Ir<sub>3</sub>Ag<sub>4</sub>Cu (P2/m), on the lattice of Co3Ag4Cu; DFT (PBEsol); DOS within ~0.2 eV of E<sub>F</sub> 0.975 states/eV per atom
Ir<sub>2</sub>PtAl<sub>3</sub> (Cmmm); r2SCAN meta-GGA (remark: doubtful: the average over energy may be far from the value at the Fermi level itself, and can even change the other way); DOS within ~0.2 eV of E<sub>F</sub> 0.182 states/eV per atom
U<sub>2</sub>NBiS<sub>2</sub> (P-4m2); SOGGA; DOS within ~0.2 eV of E<sub>F</sub> 1.635 states/eV per atom; degree of spin polarisation around E<sub>F</sub> 68.41 %; largest local spin magnetic moment μ<sub>spin</sub> 2.173 Bohr magnetons
Zr<sub>3</sub>NbC<sub>2</sub>N<sub>2</sub> (R-3m); DFT (PBEsol); DOS within ~0.2 eV of E<sub>F</sub> 0.303 states/eV per atom
Nb<sub>5</sub>Ag (Cmmm); DFT-LDA; DOS within ~0.2 eV of E<sub>F</sub> 0.964 states/eV per atom
Sr2CuPAs (Cmc21); DFT (PBEsol); DOS within ~0.2 eV of E<sub>F</sub> 0.584 states/eV per atom; VRH shear modulus G 21.42 GPa; isotropic Young's modulus in the Voigt–Reuss–Hill (VRH) scheme 55.49 GPa; Poisson's ratio (Hill) 0.295; polycrystalline longitudinal elastic wave velocity v<sub>l</sub> 4.055 km/s; polycrystalline shear wave velocity 2.186 km/s
Y6PdIn2 (P-62m); r2SCAN meta-GGA; DOS within ~0.2 eV of E<sub>F</sub> 1.373 states/eV per atom
Hf<sub>4</sub>Fe<sub>3</sub>Pt (Pmmm); WC; DOS within ~0.2 eV of E<sub>F</sub> 0.633 states/eV per atom; degree of spin polarisation around E<sub>F</sub> 50.18 %; largest local spin magnetic moment μ<sub>spin</sub> 0.857 Bohr magnetons
AlO3Ti (R-3, rhombohedral); r2SCAN meta-GGA; DOS within ~0.2 eV of E<sub>F</sub> 0.387 states/eV per atom; degree of spin polarisation around E<sub>F</sub> 100 %; largest local spin magnetic moment μ<sub>spin</sub> 0.857 Bohr magnetons
Hf<sub>5</sub>Al (P-62m); OFR2; DOS within ~0.2 eV of E<sub>F</sub> 0.648 states/eV per atom
BaAu2Pb2 (P21/m); DFT-LDA; DOS within ~0.2 eV of E<sub>F</sub> 0.474 states/eV per atom
CoNiAl<sub>2</sub> (Fm-3m), on the lattice of NiAgAl2; PBEsol+SOC; DOS within ~0.2 eV of E<sub>F</sub> 0.626 states/eV per atom; largest local spin magnetic moment μ<sub>spin</sub> 0.717 Bohr magnetons; magnitude of the largest atomic orbital magnetic moment 0.046 Bohr magnetons